Relaxed structures from a DFT study of N on O's site next to N on O's site in Al2O3 (C2/m)

They can include metastable forms and reference structures, such as a clean host or a free molecule. Learned potentials proposed many of the starting structures, and made any amorphous part.

A periodic cell (Al76N2O112, charge -2), relaxed in DD-r2SCAN (33.2% exact exchange):
190
Lattice="1.3586 11.5454 -5.41 -10.3475 5.7727 -5.41 3.1359 7.2159 10.82" pbc="T T T"
Al -8.345 14.434 -9.221
Al -8.34 17.313 -9.219
O -7.988 11.586 -7.551
O -7.961 14.444 -7.528
O -7.963 17.316 -7.517
Al -5.144 12.979 -7.005
Al -5.142 15.877 -7.025
O -4.171 11.559 -6.756
O -4.205 14.433 -6.731
Al -8.186 10.095 -6.404
Al -8.256 12.985 -6.392
Al -2.379 14.429 -6.397
Al -8.257 15.874 -6.397
N -6.436 10.137 -5.764
O -0.573 11.548 -5.767
O -6.433 13.052 -5.792
O -6.428 15.889 -5.784
O -6.434 18.761 -5.769
O -8.487 8.66 -5.062
O -2.548 10.112 -5.051
O -8.452 11.628 -5.045
O -2.54 13.004 -5.049
O -8.417 14.46 -5.049
O -2.545 15.879 -5.045
Al -6.594 5.841 -4.457
Al -6.576 8.659 -4.54
Al -6.59 11.476 -4.463
Al -0.751 10.107 -4.421
Al -0.732 12.994 -4.424
Al -6.585 14.412 -4.441
Al -6.589 17.309 -4.436
Al -6.596 20.196 -4.428
O 1.059 10.099 -4.082
O -4.742 11.569 -4.062
O 1.071 12.986 -4.07
O -4.753 14.439 -4.098
O -4.763 17.318 -4.095
O -4.735 8.66 -4.034
Al -3.843 7.209 -3.81
Al -3.84 10.111 -3.81
Al -3.82 12.999 -3.804
Al -3.828 15.879 -3.813
O -6.895 4.335 -3.303
O -6.95 7.22 -3.254
O -1.072 8.664 -3.294
O -6.951 10.099 -3.257
O -1.069 11.553 -3.291
O -6.897 12.983 -3.312
O -1.061 14.439 -3.291
O -6.898 15.867 -3.307
O -6.904 18.749 -3.3
O -6.908 21.636 -3.301
O -3.42 4.323 -2.107
O -3.424 7.212 -2.106
O -3.424 10.113 -2.105
O -3.425 13 -2.106
O -3.438 15.877 -2.117
O -3.447 18.758 -2.113
Al -0.646 5.777 -1.595
Al -6.505 7.219 -1.602
Al -0.676 8.671 -1.6
Al -6.508 10.093 -1.604
Al -0.67 11.554 -1.598
Al -6.509 12.975 -1.624
Al -0.66 14.439 -1.598
Al -6.511 15.862 -1.613
Al -0.658 17.327 -1.597
Al -6.519 18.746 -1.605
Al -6.527 21.631 -1.603
O 0.278 4.346 -1.312
O -5.569 5.773 -1.299
O 0.251 7.239 -1.311
O -5.57 8.658 -1.284
O 0.254 10.111 -1.307
O -5.574 11.541 -1.306
O 0.261 12.993 -1.305
O -5.576 14.422 -1.329
O 0.267 15.883 -1.309
O -5.581 17.306 -1.327
O -5.592 20.188 -1.319
Al -3.746 5.773 -0.989
Al -3.753 8.663 -0.993
Al -3.754 11.55 -0.984
Al 2.093 12.988 -0.99
Al -3.75 14.435 -0.983
Al -3.753 17.316 -0.984
Al -3.762 20.202 -0.978
O -1.919 2.892 -0.358
O -1.934 5.78 -0.354
O -1.946 8.669 -0.351
O -7.796 10.096 -0.361
O -1.941 11.552 -0.351
O -7.792 12.981 -0.378
O -1.938 14.438 -0.363
O -1.94 17.321 -0.368
O -3.911 7.218 0.372
O -3.915 10.108 0.374
O 1.937 11.546 0.365
O -3.915 12.992 0.365
O 1.937 14.426 0.366
O -3.916 15.876 0.354
O -3.921 18.756 0.361
O -3.928 21.62 0.368
Al -2.091 4.334 0.988
Al -2.104 7.222 0.994
Al -2.105 10.111 0.998
Al -7.953 11.536 0.98
Al -2.098 12.998 1.004
Al -2.092 15.878 1.007
Al -2.095 18.761 0.999
O -0.286 4.339 1.34
O -0.291 7.228 1.332
O -6.13 8.654 1.318
O -0.277 10.105 1.323
O -6.135 11.531 1.294
O -0.265 12.985 1.314
O -6.132 14.421 1.272
O -0.255 15.874 1.303
O -6.135 17.325 1.274
O -0.258 18.761 1.307
O -6.145 20.214 1.296
Al 0.659 2.889 1.601
Al 0.655 5.781 1.598
Al -5.195 7.216 1.602
Al 0.658 8.661 1.597
Al -5.202 10.098 1.605
Al 0.661 11.543 1.604
Al -5.211 12.979 1.59
Al 0.661 14.429 1.607
Al -5.219 15.874 1.572
Al 0.664 17.317 1.607
Al -5.215 18.769 1.588
O -2.422 5.78 2.121
O -2.422 8.667 2.125
O -2.411 11.55 2.124
O -2.381 14.434 2.11
O -2.379 17.323 2.106
O -2.401 20.209 2.115
O -4.875 15.873 3.245
O 1.021 2.887 3.307
O 1.034 5.779 3.3
O 1.054 8.66 3.293
O -4.821 10.086 3.298
O 1.081 11.535 3.292
O -4.852 12.944 3.272
O 1.103 14.424 3.288
O 1.106 17.323 3.287
O 1.089 20.21 3.291
Al -2.019 8.672 3.818
Al -2.019 11.567 3.825
Al -2.02 14.444 3.844
Al -2.017 17.313 3.841
O -1.015 15.877 4.044
O -1.087 7.226 4.098
O -1.079 10.111 4.093
O -6.96 11.518 4.096
O -1.039 12.98 4.068
O -6.934 14.411 4.097
Al 0.737 4.329 4.419
Al 0.741 7.216 4.42
Al 0.744 10.103 4.422
Al -5.123 11.546 4.436
Al 0.748 12.989 4.417
Al -5.052 14.436 4.418
Al 0.749 15.875 4.413
Al 0.754 18.761 4.416
O -3.299 8.646 5.049
O 2.558 10.091 5.039
O -3.303 11.481 5.038
O 2.554 12.978 5.046
N -3.302 14.395 5.059
O 2.55 15.868 5.052
O 0.582 5.772 5.772
O 0.587 8.655 5.772
O 0.591 11.528 5.776
O -5.319 12.907 5.78
O 0.586 14.42 5.771
Al 2.399 8.653 6.394
Al -3.457 10.117 6.396
Al 2.395 11.543 6.4
Al 2.382 14.434 6.4
O -1.619 10.093 6.725
O -1.609 12.966 6.76
Al -0.691 8.655 7.015
Al -0.69 11.535 7.019
O 2.094 7.207 7.518
O 2.105 10.097 7.528
O 2.084 12.989 7.527
Al 2.49 7.207 9.22
Al 2.524 10.1 9.23

A periodic cell (Al76N2O112, charge +2), relaxed in r2SCAN:
190
Lattice="1.3651 11.64 -5.4524 -10.4439 5.82 -5.4524 3.1743 7.275 10.9047" pbc="T T T"
Al -8.414 14.555 -9.287
Al -8.411 17.457 -9.29
O -8.034 11.644 -7.563
O -8.025 14.546 -7.574
O -8.003 17.456 -7.583
Al -5.227 16.002 -7.088
Al -5.207 13.097 -7.041
O -4.271 11.638 -6.772
O -4.269 14.56 -6.775
Al -2.416 14.527 -6.523
Al -8.33 16.007 -6.45
Al -8.333 10.185 -6.436
Al -8.336 13.096 -6.433
O -6.507 10.193 -5.792
O -0.594 11.631 -5.821
O -6.501 13.101 -5.797
O -6.493 15.996 -5.808
O -6.502 18.917 -5.816
O -2.567 15.968 -5.226
O -8.508 8.747 -5.078
O -2.586 10.178 -5.096
O -8.506 11.644 -5.065
O -2.587 13.088 -5.1
O -8.507 14.539 -5.075
Al -6.656 5.829 -4.456
Al -0.752 10.167 -4.47
Al -0.751 13.032 -4.476
Al -6.685 17.474 -4.456
Al -6.662 8.736 -4.439
Al -6.656 11.646 -4.437
Al -6.675 14.551 -4.447
Al -6.659 20.373 -4.449
O -4.813 8.732 -4.121
O 1.088 10.185 -4.125
O -4.807 11.661 -4.113
O 1.084 13.085 -4.133
O -4.801 14.567 -4.086
Al -3.911 16.039 -4.111
O -4.834 17.501 -4.149
Al -3.879 10.193 -3.859
Al -3.871 7.277 -3.85
Al -3.85 13.104 -3.82
O -6.982 4.37 -3.331
O -6.97 7.278 -3.314
O -1.076 8.72 -3.34
O -6.965 10.193 -3.304
O -1.086 11.611 -3.32
O -6.962 13.108 -3.307
O -1.08 14.465 -3.34
O -6.967 16.011 -3.319
O -6.967 18.917 -3.311
O -6.981 21.828 -3.321
N -1.676 16.894 -2.871
N -2.864 16.571 -2.581
O -3.427 4.368 -2.181
O -3.471 7.272 -2.126
O -3.478 10.192 -2.149
O -3.479 13.119 -2.091
O -3.461 19 -2.112
Al -0.632 8.741 -1.662
Al -0.668 5.812 -1.603
Al -6.577 7.27 -1.609
Al -6.563 10.19 -1.602
Al -0.668 11.631 -1.618
Al -6.545 13.106 -1.612
Al -0.659 14.516 -1.631
Al -6.551 16.019 -1.62
Al -6.54 18.914 -1.612
Al -6.573 21.827 -1.614
O -5.562 14.579 -1.354
O -5.548 17.449 -1.377
O 0.26 4.361 -1.298
O -5.632 5.807 -1.321
O 0.251 7.275 -1.294
O -5.63 8.723 -1.313
O 0.279 10.189 -1.326
O -5.617 11.647 -1.309
O 0.274 13.078 -1.321
O 0.294 15.964 -1.303
Al -0.63 17.426 -1.341
O -5.624 20.38 -1.319
Al -3.789 5.801 -1.047
Al -3.81 8.751 -1.042
Al -3.785 11.605 -1
Al 2.119 13.092 -1.003
Al -3.79 20.432 -0.976
Al -3.755 17.588 -0.925
Al -3.834 14.39 -0.791
O -1.95 2.885 -0.397
O -1.957 8.771 -0.435
O -7.858 10.189 -0.363
O -1.963 11.65 -0.359
O -7.843 13.105 -0.377
O -1.995 14.593 -0.415
O -1.955 5.831 -0.281
O -1.974 17.497 -0.226
O -3.95 15.994 0.282
O -3.911 7.232 0.415
O -3.943 10.175 0.36
O 1.952 11.636 0.363
O -3.949 13.053 0.436
O 1.962 14.548 0.364
O -3.955 18.94 0.398
O -3.947 21.834 0.369
Al -2.072 7.435 0.792
Al -2.151 4.236 0.926
Al -2.121 10.22 1
Al -8.02 11.638 0.999
Al -2.095 13.074 1.043
Al -2.116 16.023 1.048
Al -2.124 18.937 1.071
O -6.18 8.747 1.322
O -0.289 10.177 1.31
O -6.185 11.636 1.327
O -0.275 13.101 1.314
O -6.156 14.55 1.295
O -0.273 16.017 1.321
O -6.165 17.464 1.299
O -0.271 18.904 1.323
O -6.184 20.378 1.334
O -0.358 4.376 1.378
O -0.344 7.246 1.355
Al 0.634 2.91 1.612
Al 0.645 5.806 1.621
Al -5.246 7.308 1.631
Al 0.639 8.718 1.613
Al -5.237 10.193 1.619
Al 0.657 11.634 1.603
Al 0.671 14.555 1.61
Al -5.238 16.012 1.604
Al 0.687 17.462 1.636
Al -5.258 18.927 1.638
Al -5.273 13.084 1.662
O -2.426 8.705 2.092
O -2.427 11.633 2.149
O -2.435 14.553 2.127
O -2.478 17.457 2.182
O -2.433 20.389 2.156
O 1.062 2.907 3.312
O 1.061 5.814 3.32
O 1.056 8.716 3.307
O -4.819 10.213 3.321
O 1.059 11.631 3.305
O -4.829 13.105 3.34
O 1.065 14.547 3.315
O -4.849 16.011 3.315
O 1.076 17.454 3.331
O 1.067 20.35 3.297
Al -2.056 8.721 3.82
Al -2.026 11.632 3.86
Al -2.035 14.548 3.85
Al -2.038 17.456 3.877
O -1.105 7.258 4.087
O -1.099 10.164 4.113
O -6.993 11.639 4.126
O -1.093 13.092 4.122
O -6.991 14.541 4.119
O -1.093 16 4.131
Al 0.769 7.274 4.448
Al 0.751 10.179 4.438
Al 0.756 13.088 4.44
Al 0.779 4.351 4.456
Al -5.154 11.658 4.47
Al -5.158 14.558 4.468
Al 0.75 15.995 4.457
Al 0.741 18.905 4.456
O -3.319 8.737 5.101
O 2.601 10.18 5.066
O -3.319 11.646 5.097
O 2.602 13.078 5.078
O -3.329 14.565 5.093
O 2.582 15.997 5.084
O 0.587 5.828 5.809
O 0.596 8.723 5.798
O 0.602 11.632 5.793
O -5.313 13.102 5.821
O 0.598 14.534 5.812
Al 2.431 8.728 6.434
Al -3.473 10.195 6.45
Al 2.428 11.639 6.437
Al 2.427 14.541 6.437
O -1.634 10.186 6.773
O -1.639 13.1 6.775
Al -0.698 8.727 7.042
Al -0.694 11.644 7.028
O 2.119 7.279 7.575
O 2.129 10.18 7.563
O 2.118 13.089 7.591
Al 2.509 7.269 9.288
Al 2.527 10.173 9.267

A periodic cell (Al76N2O112), relaxed in r2SCAN:
190
Lattice="1.3651 11.64 -5.4524 -10.4439 5.82 -5.4524 3.1743 7.275 10.9047" pbc="T T T"
Al -8.406 14.55 -9.291
Al -8.422 17.466 -9.288
O -8.043 11.653 -7.589
O -8.015 14.556 -7.582
O -8.01 17.47 -7.583
Al -5.206 13.106 -7.058
Al -5.208 16.008 -7.067
O -4.261 11.665 -6.756
O -4.265 14.559 -6.775
Al -8.355 10.197 -6.46
Al -8.337 13.103 -6.445
Al -2.425 14.556 -6.446
Al -8.326 16.011 -6.447
O -6.58 10.256 -5.838
O -0.571 11.661 -5.822
O -6.506 13.111 -5.819
O -6.497 16.011 -5.816
O -6.494 18.92 -5.823
O -8.505 8.735 -5.089
O -2.5 10.253 -5.064
O -8.513 11.667 -5.075
O -2.575 13.111 -5.08
O -8.491 14.561 -5.084
O -2.585 16.013 -5.088
N -4.722 8.73 -4.678
Al -6.667 5.813 -4.467
Al -6.681 8.732 -4.521
Al -6.668 11.65 -4.463
Al -0.746 13.105 -4.453
Al -6.657 14.554 -4.454
Al -6.652 17.46 -4.456
Al -6.652 20.368 -4.459
Al -0.727 10.2 -4.441
O 1.099 10.184 -4.123
O -4.819 11.668 -4.144
O 1.092 13.105 -4.125
O -4.815 14.561 -4.124
O -4.81 17.462 -4.125
Al -3.864 7.252 -3.917
Al -3.864 10.21 -3.916
Al -3.874 13.109 -3.84
Al -3.871 16.01 -3.832
O -6.977 4.361 -3.322
O -6.927 7.295 -3.341
O -1.048 8.731 -3.32
O -6.925 10.169 -3.339
O -1.04 11.657 -3.309
O -6.975 13.1 -3.318
O -1.068 14.559 -3.312
O -6.969 16.008 -3.317
O -6.967 18.915 -3.321
O -6.971 21.817 -3.32
O -3.525 7.297 -2.188
O -3.523 10.168 -2.188
O -3.475 4.369 -2.137
O -3.47 13.097 -2.13
O -3.46 16 -2.122
O -3.464 18.907 -2.131
Al -0.661 5.825 -1.608
Al -6.571 7.278 -1.625
Al -0.659 8.739 -1.615
Al -6.569 10.191 -1.623
Al -0.655 11.649 -1.603
Al -6.571 13.1 -1.613
Al -0.669 14.553 -1.603
Al -6.564 16.002 -1.611
Al -0.672 17.46 -1.609
Al -6.55 18.902 -1.616
Al -6.561 21.813 -1.613
O -5.631 8.734 -1.355
O 0.26 4.364 -1.315
O -5.639 5.823 -1.329
O 0.269 7.283 -1.317
O 0.278 10.192 -1.318
O -5.633 11.646 -1.327
O 0.277 13.105 -1.312
O -5.624 14.548 -1.32
O 0.268 16.008 -1.312
O -5.613 17.448 -1.325
O -5.618 20.359 -1.328
Al -3.799 5.83 -1.019
Al -3.795 8.733 -1.025
Al -3.792 11.633 -1.017
Al 2.116 13.101 -0.993
Al -3.784 14.546 -0.985
Al -3.779 17.454 -0.986
Al -3.779 20.364 -0.996
O -1.959 2.922 -0.361
O -1.97 5.838 -0.379
O -1.969 8.736 -0.387
O -7.861 10.184 -0.371
O -1.965 11.632 -0.377
O -7.865 13.091 -0.367
O -1.953 14.547 -0.341
O -1.951 17.454 -0.342
O -3.954 7.281 0.343
O -3.953 10.188 0.342
O 1.959 11.644 0.367
O -3.941 13.103 0.378
O 1.956 14.55 0.372
O -3.936 15.998 0.387
O -3.936 18.897 0.38
O -3.946 21.812 0.362
Al -2.126 4.371 0.997
Al -2.127 7.28 0.986
Al -2.122 10.189 0.985
Al -8.022 11.633 0.994
Al -2.114 13.101 1.018
Al -2.111 16.002 1.026
Al -2.106 18.905 1.02
O -0.288 4.375 1.329
O -0.292 7.286 1.326
O -6.173 8.726 1.313
O -0.281 10.186 1.321
O -6.183 11.629 1.313
O -0.272 13.089 1.327
O -6.184 14.542 1.319
O -6.174 17.451 1.318
O -0.267 18.912 1.329
O -6.165 20.371 1.316
O -0.274 16.001 1.356
Al 0.656 2.922 1.614
Al 0.645 5.833 1.617
Al -5.233 7.274 1.61
Al 0.659 8.733 1.611
Al -5.236 10.181 1.604
Al 0.666 11.635 1.613
Al -5.251 13.085 1.604
Al 0.664 14.544 1.624
Al -5.246 15.996 1.615
Al 0.665 17.456 1.626
Al -5.244 18.91 1.609
O -2.442 5.827 2.132
O -2.445 8.734 2.123
O -2.435 11.638 2.131
O -2.431 20.366 2.138
O -2.383 14.566 2.188
O -2.381 17.438 2.189
O 1.066 2.917 3.321
O 1.062 5.82 3.321
O 1.063 8.726 3.318
O -4.838 10.176 3.313
O 1.07 11.634 3.319
O -4.866 13.078 3.309
O 1.02 14.566 3.339
O -4.858 16.004 3.321
O 1.021 17.44 3.342
O 1.071 20.373 3.323
Al -2.035 8.725 3.833
Al -2.032 11.626 3.84
Al -2.041 14.525 3.917
Al -2.042 17.483 3.918
O -1.095 7.272 4.126
O -1.091 10.174 4.124
O -6.997 11.629 4.126
O -1.087 13.067 4.144
O -7.005 14.55 4.123
Al -5.179 14.535 4.441
Al 0.746 4.367 4.46
Al 0.746 7.275 4.457
Al 0.752 10.18 4.455
Al -5.159 11.63 4.454
Al 0.763 13.085 4.464
Al 0.775 16.003 4.522
Al 0.762 18.922 4.468
N -1.184 16.004 4.678
O -3.32 8.721 5.089
O 2.585 10.173 5.084
O -3.331 11.624 5.081
O 2.607 13.068 5.076
O -3.405 14.481 5.065
O 2.599 16 5.09
O 0.588 5.814 5.823
O 0.591 8.724 5.817
O 0.601 11.623 5.819
O -5.334 13.074 5.822
O 0.674 14.479 5.839
Al 2.421 8.724 6.447
Al -3.481 10.179 6.447
Al 2.431 11.632 6.445
Al 2.449 14.537 6.46
O -1.641 10.176 6.776
O -1.645 13.07 6.757
Al -0.698 8.727 7.068
Al -0.7 11.628 7.059
O 2.104 7.265 7.584
O 2.109 10.178 7.583
O 2.137 13.082 7.59
Al 2.516 7.269 9.289
Al 2.5 10.184 9.291

A periodic cell (Al76N2O112, charge -2), relaxed in r2SCAN:
190
Lattice="1.3651 11.64 -5.4524 -10.4439 5.82 -5.4524 3.1743 7.275 10.9047" pbc="T T T"
Al -8.43 14.553 -9.293
Al -8.424 17.455 -9.292
O -8.065 11.68 -7.611
O -8.039 14.562 -7.587
O -8.041 17.458 -7.578
Al -5.194 13.086 -7.06
Al -5.193 16.008 -7.08
O -4.216 11.654 -6.807
O -4.249 14.552 -6.783
Al -8.263 10.178 -6.455
Al -8.335 13.092 -6.443
Al -2.407 14.548 -6.449
Al -8.336 16.004 -6.449
N -6.501 10.219 -5.808
O -0.585 11.642 -5.814
O -6.496 13.159 -5.839
O -6.491 16.02 -5.83
O -6.497 18.914 -5.814
O -8.567 8.73 -5.101
O -2.575 10.195 -5.09
O -8.53 11.723 -5.084
O -2.567 13.111 -5.088
O -8.495 14.578 -5.088
O -2.572 16.009 -5.084
Al -6.637 8.73 -4.576
Al -6.656 5.891 -4.491
Al -0.762 10.19 -4.455
Al -6.652 11.568 -4.497
Al -0.743 13.101 -4.457
Al -6.647 14.529 -4.475
Al -6.651 17.451 -4.469
Al -6.658 20.361 -4.461
O -4.78 8.731 -4.068
O 1.064 10.181 -4.115
O -4.788 11.662 -4.096
O 1.075 13.092 -4.103
O -4.799 14.556 -4.132
O -4.809 17.46 -4.128
Al -3.88 7.269 -3.839
Al -3.878 10.193 -3.84
Al -3.859 13.104 -3.835
Al -3.867 16.008 -3.843
O -6.957 4.372 -3.329
O -7.013 7.28 -3.279
O -1.085 8.735 -3.319
O -7.013 10.181 -3.282
O -1.081 11.648 -3.316
O -6.959 13.088 -3.338
O -1.072 14.557 -3.316
O -6.961 15.996 -3.333
O -6.967 18.902 -3.325
O -6.972 21.813 -3.326
O -3.453 4.359 -2.125
O -3.456 7.271 -2.123
O -3.457 10.195 -2.122
O -3.458 13.106 -2.124
O -3.471 16.007 -2.135
O -3.48 18.912 -2.131
Al -0.652 5.824 -1.607
Al -6.563 7.279 -1.614
Al -0.682 8.741 -1.612
Al -6.566 10.176 -1.616
Al -0.676 11.648 -1.61
Al -6.566 13.081 -1.637
Al -0.666 14.557 -1.61
Al -6.568 15.992 -1.625
Al -0.664 17.469 -1.609
Al -6.576 18.9 -1.617
Al -6.584 21.809 -1.615
O 0.281 4.381 -1.322
O -5.619 5.821 -1.309
O 0.253 7.298 -1.321
O -5.62 8.729 -1.294
O 0.256 10.194 -1.317
O -5.624 11.636 -1.315
O 0.262 13.099 -1.315
O -5.626 14.541 -1.339
O 0.268 16.013 -1.319
O -5.631 17.448 -1.337
O -5.642 20.354 -1.328
Al -3.78 5.82 -0.999
Al -3.787 8.734 -1.001
Al -3.788 11.645 -0.994
Al 2.11 13.095 -1
Al -3.784 14.553 -0.992
Al -3.787 17.458 -0.993
Al -3.796 20.367 -0.987
O -1.937 2.915 -0.362
O -1.952 5.827 -0.358
O -1.964 8.74 -0.354
O -7.865 10.178 -0.365
O -1.959 11.647 -0.354
O -7.861 13.087 -0.382
O -1.956 14.556 -0.366
O -1.958 17.463 -0.371
O -3.944 7.278 0.375
O -3.948 10.191 0.378
O 1.955 11.64 0.368
O -3.948 13.098 0.369
O 1.955 14.545 0.369
O -3.95 16.006 0.357
O -3.955 18.91 0.364
O -3.962 21.797 0.371
Al -2.108 4.37 0.998
Al -2.121 7.282 1.003
Al -2.122 10.194 1.008
Al -8.022 11.63 0.989
Al -2.115 13.105 1.014
Al -2.109 16.008 1.018
Al -2.112 18.915 1.009
O -0.288 4.375 1.349
O -0.293 7.287 1.342
O -6.183 8.724 1.328
O -0.279 10.188 1.332
O -6.188 11.626 1.305
O -0.266 13.091 1.323
O -6.184 14.539 1.282
O -0.257 16.005 1.313
O -6.188 17.467 1.284
O -0.26 18.915 1.317
O -6.198 20.379 1.306
Al 0.663 2.912 1.612
Al 0.661 5.829 1.61
Al -5.241 7.275 1.614
Al 0.663 8.732 1.609
Al -5.248 10.181 1.617
Al 0.667 11.638 1.616
Al -5.257 13.085 1.603
Al 0.666 14.548 1.619
Al -5.264 16.004 1.586
Al 0.669 17.459 1.619
Al -5.261 18.923 1.601
O -2.441 5.827 2.139
O -2.44 8.738 2.143
O -2.429 11.644 2.141
O -2.4 14.553 2.129
O -2.397 17.465 2.125
O -2.419 20.375 2.132
O 1.033 2.91 3.331
O 1.046 5.826 3.324
O 1.066 8.73 3.317
O -4.861 10.169 3.323
O 1.092 11.63 3.316
O -4.89 13.051 3.297
O 1.114 14.542 3.313
O -4.912 16.003 3.271
O 1.117 17.465 3.312
O 1.1 20.376 3.316
Al -2.031 8.743 3.849
Al -2.03 11.661 3.856
Al -2.036 14.562 3.877
Al -2.033 17.456 3.874
O -1.092 7.285 4.131
O -1.083 10.193 4.126
O -7.016 11.614 4.129
O -1.046 13.087 4.102
O -6.989 14.53 4.129
O -1.023 16.007 4.078
Al 0.758 16.005 4.445
Al 0.764 18.915 4.449
Al 0.748 4.365 4.451
Al 0.752 7.274 4.453
Al 0.755 10.185 4.454
Al -5.164 11.641 4.469
Al 0.758 13.095 4.45
Al -5.09 14.555 4.452
O -3.324 8.717 5.088
O 2.585 10.174 5.078
O -3.327 11.576 5.076
O 2.581 13.084 5.085
N -3.329 14.514 5.1
O 2.576 15.999 5.091
O 0.594 5.82 5.818
O 0.599 8.725 5.817
O 0.603 11.623 5.821
O -5.359 13.013 5.825
O 0.598 14.538 5.817
Al 2.428 8.724 6.446
Al -3.48 10.201 6.448
Al 2.422 11.638 6.452
Al 2.41 14.552 6.451
O -1.626 10.177 6.777
O -1.616 13.074 6.812
Al -0.692 8.727 7.069
Al -0.691 11.631 7.073
O 2.12 7.266 7.578
O 2.131 10.18 7.588
O 2.11 13.095 7.587
Al 2.523 7.267 9.292
Al 2.556 10.183 9.303
